First-principles data

When a substitutional zinc impurity at the aluminum site (site 2 of 4) in ordered AlTe₀.₅Se₀.₂₅S₀.₂₅ (No. 156) (1 of 16 replaced) is calculated with HSE06+D3(BJ), the calculated largest energy gap near the Fermi level is 1.206 eV and the calculated HOMO-LUMO gap is 0.000 eV.